Computed values

Q: What does HSE06 give for Ag1 Cr1 F6 in P-1, No. 2?
A: The theoretical Eg is 2.4 eV.

Task: estimate the HSE06 result for Ca1 Cr1 Mn1 P2 in I-4m2, No. 119.
Answer: theoretical Eg 0.0 eV

Q: What does HSE06 give for C9H7N3 in P-1, No. 2?
A: The theoretical Eg is 2.6 eV.

Q: What does r2SCAN+rVV10 give for Ba6 I3 Ir1 P2 in C2/m, No. 12?
A: The theoretical Eg is 1.8 eV.

Task: estimate the HSE06 result for Ba4 Bi1 O1 Te1 in Cmcm, No. 63.
Answer: theoretical Eg 0.0 eV

Task: estimate the r2SCAN+rVV10 result for Cl6 H2 Te1 in C2/c, No. 15.
Answer: theoretical Eg 3.2 eV

Task: estimate the HSE06 result for F12 Mn3 Na1 Rb2 in P-1, No. 2.
Answer: theoretical Eg 3.6 eV

Task: estimate the HSE06 result for Bi1 Nb2 O6 in C2/m, No. 12.
Answer: theoretical Eg 0.0 eV